ordered Ta2Mo0.5W2.5 (P4/mmm, tetragonal) by DFT-HSE06 => near-Fermi-level density of states (DOS, window half-width ≈ 0.2 eV) 0.483 states/eV per atom, Voigt–Reuss–Hill shear modulus 85.55 GPa, Young's modulus E in the Hill approximation 232.4 GPa, stiffness matrix element C11 412.7 GPa, stiffness matrix element C12 217.0 GPa, stiffness matrix element C13 193.6 GPa
MgZn3Se3Te (Amm2, orthorhombic), +3% biaxial strain in the (001) plane by PET-OMAD-S (machine-learned potential) => ΔE vs. the undeformed cell 7.790 meV atom⁻¹, mean in-plane normal stress in the tension-positive convention 1.654 GPa
MgP4 (magnesium tetraphosphide) (P2_1/c, monoclinic), at 5 GPa by DFT-r2SCAN (remark: without LO-TO splitting) => highest Γ-point phonon frequency 510 cm^-1
GaAl2P3 (Imm2, orthorhombic), at 2 GPa by vdW-DF3-opt2 => average volume per atom 20.1 Å³ per atom
Sr2HfSnO6 (C2/m, monoclinic) by DFT-PBEsol => calculated E_g (direct) 4.216 eV
CsAg2Cl3 (Immm, orthorhombic) by M06-SX => average volume per atom 28.8 Å³ per atom
In5SnBiSb2Te (P1) by DFT-PBEsol => S-wave velocity of the polycrystalline material 1.707 km s⁻¹, Debye temperature from elastic wave velocities 172.3 K
pyrite-type ruthenium disulfide (Pa-3, cubic), at 9 GPa by PBE0 => calculated bandgap 2.50 eV [experiment: RuS2 (Pa-3) at ambient pressure: band gap = 1.3 eV]
K3Ag3P2 (R-3m, rhombohedral) by vdW-DF3-opt2 => E_form -0.35 eV atom⁻¹
SrPdMnSi2 (F222, orthorhombic) by DFT-PBEsol => near-Fermi-level density of states (DOS, window half-width ≈ 0.4 eV) 0.679 states/eV per atom, electron spin polarization in an energy window around E_F -3.23 %, highest Γ-point phonon frequency of the simulation cell 329.2 cm^-1, largest local spin magnetic moment μ_spin 2.652 μB
NbFeNiIn (Imm2, orthorhombic) by MACE-MPA-0 (machine-learned potential) => average volume per atom 14.8 Å³ per atom
TiTaWAl (F-43m, cubic) by DFT-r2SCAN => a 6.396 Å, D_calc 11.16 g/cc, avg. NN distance r_NN 2.770 Å
AsTe2 (C2/m, monoclinic) by rVV10 => average volume per atom 32.5 Å³ per atom
Ba2CaWO6 (I4/m) by DFT-PBEsol => Voigt–Reuss–Hill shear modulus 50.02 GPa, Young's modulus E in the Hill approximation 132.2 GPa, stiffness matrix element C11 198.6 GPa, stiffness matrix element C12 85.06 GPa, stiffness matrix element C13 76.03 GPa, stiffness matrix element C33 241.4 GPa
InRhF6 (R-3) by N12 => electron effective mass 2.37 m0
Cd3HgZn3S7 (R3m, rhombohedral) by rev-vdW-DF2 => calculated bandgap 0.58 eV